Computed values

Calculations on the (100) surface of TiCoGe (Pnma) (6.1 Å film) with r²SCAN+rVV10 yield a surface energy per unit area of 2.57 J/m².

With r2SCAN meta-GGA, we obtain for TiAu4Zn3 (Cmmm) a mean atomic volume of 16.0 Å³ per atom.

With MACE-MPA-0 (machine-learned potential), we obtain for ordered Ta2W0.5Mo2.5 (P4/mmm) a C44 of 64.41 GPa, a Poisson's ratio νH in the Hill approximation of 0.354, a polycrystalline longitudinal sound velocity of 5.482 km/s, a polycrystalline transverse sound velocity of 2.609 km/s and a Debye temperature (elastic) of 342.1 K.

Calculations on Au2SnSb (R-3m) with SOGGA (remark: doubtful: it includes the strain energy of another functional's geometry) yield a formation enthalpy of -0.09 eV atom⁻¹.